{"compound": "diffusion of the interstitial B in bulk MnP-type NiSi", "method": "PBEsol", "remark": "not checked against measurements", "energy barrier for migration [eV]": 1.00}